DFT results

crystal  system  method  remark  result
non-crystalline Ga-Zn oxide of metal composition Ga:Zn = 5:1  O atom (bonded to 3 Ga; 3.59 Å from the defect) at interstitial H (charge +1; as a hydroxyl; nearest metals Ga at 2.3 Å, Ga at 2.3 Å, Ga at 2.5 Å, Ga at 3.3 Å and Ga at 3.3 Å)  LAK on r2SCAN geometries  such values missed their lab check; a learned potential made the glass  C_Q (e²qQ/h) of ¹⁷O 5.00 MHz
amorphous mixed oxide of indium, gallium and zinc in the atomic proportions 1:3:6  O atom (bonded to 1 In, 1 Ga and 1 Zn; 2.54 Å from the defect) at interstitial H (charge -1; as a hydroxyl; nearest metals Zn at 2.3 Å, Zn at 2.5 Å, Ga at 2.6 Å, Ga at 2.6 Å and Zn at 2.7 Å)  HSE06 on r2SCAN geometries  such values missed their lab check; a learned potential made the glass; it may ionize in a larger cell; metals trap two of the electrons, and in HSE06 such forms are almost never as stable as charge +1  C_Q (e²qQ/h) of ¹⁷O 4.00 MHz
non-crystalline In-Ga oxide of metal composition In:Ga = 1:5  O atom (bonded to 1 In and 2 Ga; to 1 In and 1 Ga without the defect; 2.56 Å from the defect) at an O vacancy (charge 0; the missing O was bonded to 4 Ga; nearest metals Ga at 1.5 Å, Ga at 2.0 Å, Ga at 2.3 Å, Ga at 2.4 Å and Ga at 3.3 Å)  LAK on r2SCAN geometries  such values missed their lab check; a learned potential made the glass  C_Q (e²qQ/h) of ¹⁷O 5.51 MHz
amorphous In-Zn oxide (In:Zn = 1:5)  O atom (bonded to 4 Zn; 2.74 Å from the defect) at two interstitial H from a split H2 (charge 0; as one H on metal and a hydroxyl; the metals nearest to either H are Zn at 1.7 Å, Zn at 1.7 Å, Zn at 2.3 Å, Zn at 2.4 Å and Zn at 2.6 Å)  r2SCAN  such values missed their lab check; a learned potential made the glass  C_Q (e²qQ/h) of ¹⁷O 2.13 MHz; electric-field-gradient (EFG) asymmetry η 0.85
amorphous mixed oxide of indium, gallium and zinc in the atomic proportions 5:1:6  O atom (bonded to 1 In and 2 Zn; 3.81 Å from the defect) at interstitial H (charge +1; as a hydroxyl; nearest metals Ga at 2.4 Å, In at 2.6 Å, Zn at 2.9 Å, In at 3.1 Å and In at 3.2 Å)  HSE06 on r2SCAN geometries  such values missed their lab check; a learned potential made the glass; the sign means little, as η is near 1  C_Q (e²qQ/h) of ¹⁷O -3.32 MHz
amorphous mixed oxide of indium, gallium and zinc in the atomic proportions 1:1:4  O atom (bonded to 1 Ga and 3 Zn; 2.72 Å from the defect) at an O vacancy with one H 3.8 Å away (charge -1; as H on metal; the missing O was bonded to 1 In, 1 Ga and 2 Zn; the metals nearest to the vacant site are Zn at 1.6 Å, In at 1.6 Å, Zn at 2.1 Å, Zn at 2.4 Å and Ga at 2.9 Å)  r2SCAN  such values missed their lab check; a learned potential made the glass; it may ionize in a larger cell; metals trap two of the electrons, and in HSE06 such forms are almost never as stable as charge +1  C_Q (e²qQ/h) of ¹⁷O -2.61 MHz; electric-field-gradient (EFG) asymmetry η 0.63
amorphous mixed oxide of indium, gallium and zinc in the atomic proportions 2:3:1  O atom (bonded to 1 In, 1 Ga and 2 Zn at 1.85 to 2.30 Å), quenched, defect-free, sample ID 5  r2SCAN with semicore states  such values missed their lab check; a learned potential made the glass  C_Q (e²qQ/h) of ¹⁷O 3.21 MHz
amorphous mixed oxide of indium, gallium and zinc in the atomic proportions 2:1:2  O atom (bonded to 2 In and 1 Zn; 3.64 Å from the defect) at an O vacancy holding one H (charge +1; as H on metal; the missing O was bonded to 2 In and 1 Ga; nearest metals In at 2.0 Å, Ga at 2.0 Å, In at 2.1 Å, Ga at 3.2 Å and Zn at 3.6 Å)  HSE06 on r2SCAN geometries  such values missed their lab check; a learned potential made the glass; includes a lasting rearrangement of the glass  C_Q (e²qQ/h) of ¹⁷O 2.42 MHz
non-crystalline Ga-Zn oxide of metal composition Ga:Zn = 1:5  O atom (bonded to 4 Zn at 1.87 to 2.12 Å), quenched, defect-free, sample ID 6  LAK on r2SCAN geometries  such values missed their lab check; a learned potential made the glass  C_Q (e²qQ/h) of ¹⁷O 2.44 MHz
non-crystalline In-Ga oxide of metal composition In:Ga = 3:1  O atom (bonded to 3 In at 2.05 to 2.18 Å), quenched, defect-free, sample ID 8  r2SCAN with semicore states  such values missed their lab check; a learned potential made the glass  C_Q (e²qQ/h) of ¹⁷O 5.39 MHz
amorphous mixed oxide of indium, gallium and zinc in the atomic proportions 10:1:1  O atom (bonded to 2 In and 1 Ga at 1.86 to 2.10 Å), quenched, defect-free, sample ID 7  r2SCAN with semicore states  such values missed their lab check; a learned potential made the glass  C_Q (e²qQ/h) of ¹⁷O 5.41 MHz
amorphous Ga-Zn oxide (Ga:Zn = 2:1)  O atom (bonded to 3 Ga; 3.43 Å from the defect) at an O vacancy (charge 0; the missing O was bonded to 2 Ga and 1 Zn; nearest metals Ga at 1.4 Å, Zn at 1.7 Å, Ga at 1.8 Å, Zn at 3.3 Å and Ga at 3.5 Å)  LAK on r2SCAN geometries  such values missed their lab check; a learned potential made the glass  C_Q (e²qQ/h) of ¹⁷O 5.44 MHz
amorphous mixed oxide of indium, gallium and zinc in the atomic proportions 1:2:1  O atom (bonded to 2 Ga and 1 Zn; 2.63 Å from the defect) at interstitial H (charge -1; as H on metal; nearest metals Ga at 1.6 Å, Ga at 2.7 Å, Zn at 2.7 Å, Zn at 3.0 Å and Zn at 3.3 Å)  r2SCAN  such values missed their lab check; a learned potential made the glass; usually not the lowest form at this charge  C_Q (e²qQ/h) of ¹⁷O 5.59 MHz; electric-field-gradient (EFG) asymmetry η 0.65
amorphous mixed oxide of indium, gallium and zinc in the atomic proportions 4:1:1  O atom (bonded to 3 In and 1 Ga; 3.53 Å from the defect) at an O vacancy (charge 0; the missing O was bonded to 3 In and 2 Zn; nearest metals In at 1.5 Å, In at 2.3 Å, In at 2.4 Å, Zn at 2.4 Å and Zn at 2.5 Å)  HSE06 on r2SCAN geometries  such values missed their lab check; a learned potential made the glass  C_Q (e²qQ/h) of ¹⁷O -3.05 MHz
amorphous In-Ga oxide (In:Ga = 2:1)  O atom (bonded to 3 In and 1 Ga; 3.30 Å from the defect) at an O vacancy (charge 0; the missing O was bonded to 2 In and 2 Ga; nearest metals Ga at 1.6 Å, In at 2.1 Å, Ga at 2.2 Å, In at 2.4 Å and Ga at 3.4 Å)  r2SCAN  such values missed their lab check; a learned potential made the glass; the structure isn't a minimum in HSE06  C_Q (e²qQ/h) of ¹⁷O -2.93 MHz; electric-field-gradient (EFG) asymmetry η 0.78
non-crystalline In-Zn oxide of metal composition In:Zn = 1:2  O atom (bonded to 2 In and 2 Zn; 3.44 Å from the defect) at interstitial H (charge -1; as a hydroxyl; nearest metals In at 2.5 Å, In at 2.6 Å, In at 2.8 Å, In at 2.9 Å and In at 3.3 Å)  r2SCAN  such values missed their lab check; a learned potential made the glass; metals trap two of the electrons, and in HSE06 such forms are almost never as stable as charge +1; includes a lasting rearrangement of the glass  C_Q (e²qQ/h) of ¹⁷O 2.80 MHz; electric-field-gradient (EFG) asymmetry η 0.40
amorphous In-Zn oxide (In:Zn = 2:1)  O atom (bonded to 3 In and 1 Zn; 3.26 Å from the defect) at interstitial H (charge +1; as a hydroxyl; nearest metals Zn at 2.4 Å, In at 2.8 Å, In at 2.8 Å, In at 2.9 Å and In at 3.2 Å)  HSE06 on r2SCAN geometries  such values missed their lab check; a learned potential made the glass  C_Q (e²qQ/h) of ¹⁷O -3.41 MHz
amorphous mixed oxide of indium, gallium and zinc in the atomic proportions 2:1:1  O atom (bonded to 2 In and 1 Ga; 3.79 Å from the defect) at interstitial H (charge -1; as a hydroxyl; nearest metals Zn at 2.4 Å, Zn at 2.4 Å, Ga at 2.8 Å, In at 2.9 Å and Ga at 3.0 Å)  LAK on r2SCAN geometries  such values missed their lab check; a learned potential made the glass; it may ionize in a larger cell; metals trap two of the electrons, and in HSE06 such forms are almost never as stable as charge +1  C_Q (e²qQ/h) of ¹⁷O 4.90 MHz
non-crystalline In-Zn oxide of metal composition In:Zn = 1:1  O atom (bonded to 1 In and 2 Zn; 3.52 Å from the defect) at an O vacancy (charge 0; the missing O was bonded to 1 In and 2 Zn; nearest metals In at 1.2 Å, Zn at 1.8 Å, Zn at 1.8 Å, In at 3.4 Å and Zn at 3.5 Å)  r2SCAN  such values missed their lab check; a learned potential made the glass  C_Q (e²qQ/h) of ¹⁷O 4.00 MHz; electric-field-gradient (EFG) asymmetry η 0.50
amorphous mixed oxide of indium, gallium and zinc in the atomic proportions 2:1:3  O atom (bonded to 2 In and 2 Zn; to 2 In and 1 Zn without the defect; 3.89 Å from the defect) at interstitial H (charge -1; as a hydroxyl; nearest metals Zn at 2.5 Å, In at 2.5 Å, Zn at 2.5 Å, Zn at 2.6 Å and In at 2.7 Å)  HSE06 on r2SCAN geometries  such values missed their lab check; a learned potential made the glass; it may ionize in a larger cell; metals trap two of the electrons, and in HSE06 such forms are almost never as stable as charge +1  C_Q (e²qQ/h) of ¹⁷O 3.37 MHz
amorphous InGaZnO4 (cooled at 3 K/ps)  O atom (bonded to 2 In, 1 Ga and 1 Zn; 3.90 Å from the defect) at an O vacancy with one H 2.1 Å away (charge -1; as H on metal; the missing O was bonded to 2 In, 1 Ga and 1 Zn; the metals nearest to the vacant site are In at 1.3 Å, In at 2.1 Å, Ga at 2.3 Å, Zn at 2.7 Å and Ga at 3.4 Å)  r2SCAN  such values missed their lab check; a learned potential made the glass; metals trap two of the electrons, and in HSE06 such forms are almost never as stable as charge +1  C_Q (e²qQ/h) of ¹⁷O -3.31 MHz; electric-field-gradient (EFG) asymmetry η 0.63
Ga<sub>2</sub>O<sub>3</sub> in the amorphous state  O atom (bonded to 3 Ga; 3.26 Å from the defect) at interstitial H (charge -1; as a hydroxyl; nearest metals Ga at 2.4 Å, Ga at 2.4 Å, Ga at 2.6 Å, Ga at 2.6 Å and Ga at 2.6 Å)  HSE06 on r2SCAN geometries  such values missed their lab check; a learned potential made the glass; metals trap two of the electrons; includes a lasting rearrangement of the glass  C_Q (e²qQ/h) of ¹⁷O 5.39 MHz
In<sub>2</sub>O<sub>3</sub> in the amorphous state  O atom (neighbours In at 2.13 Å (which has 6 O), In at 2.17 Å (6 O), In at 2.21 Å (5 O), In at 2.31 Å (6 O); 2.37 Å from the defect) at an O vacancy holding one H (charge +1; as H on metal; the missing O was bonded to 4 In; nearest metals In at 2.0 Å, In at 2.4 Å, In at 2.5 Å, In at 2.6 Å and In at 3.4 Å)  HSE06 on r2SCAN geometries  such values missed their lab check; a learned potential made the glass  C_Q (e²qQ/h) of ¹⁷O 1.22 MHz; electric-field-gradient (EFG) asymmetry η 0.21
amorphous mixed oxide of indium, gallium and zinc in the atomic proportions 3:1:1  O atom (bonded to 2 In and 1 Ga; 3.18 Å from the defect) at an O vacancy holding one H (charge -1; as H on metal; the missing O was bonded to 2 In and 2 Zn; nearest metals Zn at 1.8 Å, Zn at 1.9 Å, In at 2.1 Å, In at 2.6 Å and Zn at 3.7 Å)  r2SCAN  such values missed their lab check; a learned potential made the glass; it may ionize in a larger cell; metals trap two of the electrons, and in HSE06 such forms are almost never as stable as charge +1  C_Q (e²qQ/h) of ¹⁷O 4.88 MHz; electric-field-gradient (EFG) asymmetry η 0.57